According to DFT-PBEsol, C incorporated on the O sublattice (C_O) (6-fold site) in KNbO₃ (potassium niobium oxide) [Amm2] (substituted fraction x = 1/18) has a total magnetic moment per cell of 2 Bohr magnetons.
According to DFT-HSE06, rock-salt MnN has a total magnetic moment per cell of 63.33 Bohr magnetons and a maximum spin magnetic moment on a single atom of 3.780 Bohr magnetons. In the lab, MnN (θ, tetragonally distorted rocksalt, I4/mmm) shows an ordered moment of 3.3 μB (for Mn, 298 K, neutron powder diffraction).
At the DFT-r2SCAN level, a neutral Br monovacancy (V_Br) (site 2 of 2) in Sc₇NiBr₁₂ (scandium nickel bromide) [R3̄] (40-atom supercell) (remark: doubtful) shows a total magnetic moment per cell of 3 Bohr magnetons.
According to DFT (LDA), Bi substituting for Te in AgHg2InTe4 [I-42m] (1 in 16) (remark: doubtful) has a total magnetic moment per cell of 0.000 Bohr magnetons and a maximum spin magnetic moment on a single atom of 0.000 Bohr magnetons.
At the HSE12 level, a neutral Hf monovacancy (v_Hf) in a sheet of HfS₂Se₂V (36-atom supercell) shows a total magnetic moment per cell of 4.012 Bohr magnetons and a maximum spin magnetic moment on a single atom of 1.115 Bohr magnetons.
At the DFT-r2SCAN level, N incorporated on the O sublattice (N_O) (site 1 of 3) in K₂O₅S₂ [P2₁/m] (substituted fraction x = 1/20) shows a total magnetic moment per cell of 1 Bohr magnetons and a maximum spin magnetic moment on a single atom of 0.131 Bohr magnetons.
According to DFT-PBEsol, Bi substituting for S in MgZn3S4 [P-43m] (1 in 16) has a total magnetic moment per cell of 0.998 Bohr magnetons and a maximum spin magnetic moment on a single atom of 0.318 Bohr magnetons.
According to r2SCAN+D3(BJ), a neutral native Os interstitial (Osᵢ) in Sr₂OsH₆ (strontium osmium hydride) [Fm3̄m] (72-atom supercell) has a total magnetic moment per cell of 2 Bohr magnetons and a maximum spin magnetic moment on a single atom of 0.734 Bohr magnetons.
At the DFT-r2SCAN level, Te incorporated on the Br sublattice (Te_Br) (4-fold site) in CsLi₂Br₃ (cesium lithium bromide) [P4̄m2] (substituted fraction x = 1/24) shows a total magnetic moment per cell of 1 Bohr magnetons and a maximum spin magnetic moment on a single atom of 0.505 Bohr magnetons.
According to HSE12, a neutral Sc monovacancy (V_Sc) in a sheet of ScInS₃ (scandium indium sulfide) (20-atom supercell) has a total magnetic moment per cell of 1 Bohr magnetons.
At the HISS level, Te incorporated on the Se sublattice (Te_Se) (site 2 of 7) in ordered VPtS₀.₅Se₃.₅ [Pm] (substituted fraction x = 1/14) shows a total magnetic moment per cell of 4 Bohr magnetons and a maximum spin magnetic moment on a single atom of 1.418 Bohr magnetons.
At the WC level, Co substituting for Ag in LaAgCdP2 [P3m1] (1 in 9) shows a total magnetic moment per cell of 2 Bohr magnetons and a maximum spin magnetic moment on a single atom of 1.728 Bohr magnetons.
At the HISS level, Zr incorporated on the Sc sublattice (Zr_Sc) in intermetallic MgSc₂Co [P4/mmm] (substituted fraction x = 1/16) shows a total magnetic moment per cell of 9.133 Bohr magnetons and a maximum spin magnetic moment on a single atom of 1.758 Bohr magnetons.
According to DFT-PBEsol, a neutral Al monovacancy (V_Al) (site 4 of 5) in ScAl₅N₆ (scandium aluminum nitride) [P3m1] (48-atom supercell) has a total magnetic moment per cell of 1 Bohr magnetons and a maximum spin magnetic moment on a single atom of 0.487 Bohr magnetons.
At the DFT-PBEsol level, a neutral P monovacancy (V_P) in La₂N₆P₂Sr [P1̄] (33-atom supercell) shows a total magnetic moment per cell of 1 Bohr magnetons and a maximum spin magnetic moment on a single atom of 0.172 Bohr magnetons.
According to r2SCAN+rVV10, Ga incorporated on the Sn sublattice (Ga_Sn) (site 2 of 2) in Sn₂BiTaO₆ (tin bismuth tantalum oxide) [R3] (substituted fraction x = 1/8) has a total magnetic moment per cell of 1 Bohr magnetons and a maximum spin magnetic moment on a single atom of 0.158 Bohr magnetons.
At the DFT (LDA) level, Sn substituting for As in Rb5AgAs2 [R-3m] (1 in 8) shows a total magnetic moment per cell of 0.993 Bohr magnetons and a maximum spin magnetic moment on a single atom of 0.532 Bohr magnetons.
According to optB88-vdW, vanadium incorporated on the W sublattice in ordered W₀.₅Mo₀.₅SeTe [P3̄m1] (substituted fraction x = 1/6) (remark: doubtful) has a total magnetic moment per cell of 0.197 Bohr magnetons and a maximum spin magnetic moment on a single atom of 0.097 Bohr magnetons.
At the DFT-r2SCAN level, a neutral P vacancy in Na2Li2SrP2 [R-3m] (49-atom cell) (remark: doubtful) shows a total magnetic moment per cell of 0.250 Bohr magnetons and a maximum spin magnetic moment on a single atom of 0.009 Bohr magnetons.
At the DFT-r2SCAN level, a neutral native Bi interstitial (Biᵢ) in Bi₂CsMg₄Sb [P4/mmm] (32-atom supercell) (remark: doubtful) shows a total magnetic moment per cell of 0.001 Bohr magnetons and a maximum spin magnetic moment on a single atom of 0.000 Bohr magnetons.
According to AM05, Au substituting for Hf in cotunnite HfO2 [Pnma] (1 in 8) has a total magnetic moment per cell of 1 Bohr magnetons and a maximum spin magnetic moment on a single atom of 0.305 Bohr magnetons.
According to BLYP, Ti incorporated on the La sublattice (Ti_La) in LaAlWO₆ (lanthanum aluminum tungsten oxide) [P312] (substituted fraction x = 1/6) has a total magnetic moment per cell of 1 Bohr magnetons and a maximum spin magnetic moment on a single atom of 0.626 Bohr magnetons.
According to DFT-PBEsol, Ti incorporated on the Ta sublattice (Ti_Ta) in M'-GdO₄Ta (substituted fraction x = 1/4) has a total magnetic moment per cell of 27 Bohr magnetons and a maximum spin magnetic moment on a single atom of 6.848 Bohr magnetons.
At the DFT-r2SCAN level, Au incorporated on the Pd sublattice (Au_Pd) in intermetallic ScPdNi₂ [P4/mmm] (substituted fraction x = 1/8) (remark: doubtful) shows a total magnetic moment per cell of 4.026 Bohr magnetons.
At the DFT-PBEsol level, Bi incorporated on the Sn sublattice (Bi_Sn) in O₈SiSn₆ [F4̄3m] (16.7% Bi substitution) (remark: doubtful) shows a total magnetic moment per cell of 0.231 Bohr magnetons and a maximum spin magnetic moment on a single atom of 0.029 Bohr magnetons.
According to DFT (LDA), W substituting for Ti in beta-Al2TiO5 [Cmcm] (1 in 6) has a total magnetic moment per cell of 1.962 Bohr magnetons and a maximum spin magnetic moment on a single atom of 1.170 Bohr magnetons.
At the DFT (LDA) level, Co incorporated on the Ga sublattice (Co_Ga) in hexagonal GaTe (substituted fraction x = 1/16) shows a total magnetic moment per cell of 1.997 Bohr magnetons and a maximum spin magnetic moment on a single atom of 1.565 Bohr magnetons.
According to DFT-PBEsol, B incorporated on the Si sublattice (B_Si) in CoCs₂O₄Si [Cmc2₁] (substituted fraction x = 1/4) has a total magnetic moment per cell of 13 Bohr magnetons and a maximum spin magnetic moment on a single atom of 2.467 Bohr magnetons.
According to DD-RSH-CAM, Al substituting for S (site 2 of 3) in ZrS3 [P21/m] (1 in 36) (remark: doubtful) has a total magnetic moment per cell of 1 Bohr magnetons.
According to r2SCAN+D3(BJ), C substituting for N (6-fold site) in LaTaN2O [Pmc21] (1 in 16) has a total magnetic moment per cell of 1 Bohr magnetons and a maximum spin magnetic moment on a single atom of 0.317 Bohr magnetons.
According to r2SCAN+SOC, Sb incorporated on the Mg sublattice (Sb_Mg) (4-fold site) in Mg₂TiO₄ (magnesium titanium oxide) [P4₁22] (substituted fraction x = 1/8) has a total magnetic moment per cell of 0.991 Bohr magnetons, a maximum spin magnetic moment on a single atom of 0.425 Bohr magnetons and a largest absolute orbital contribution to an atom's magnetic moment of 0.006 Bohr magnetons.
At the DFT-PBEsol level, Ni substituting for Co (next to 4 Si) in Y2Co4Si3P [P4mm] (1 in 16) (remark: doubtful) shows a total magnetic moment per cell of 1.996 Bohr magnetons.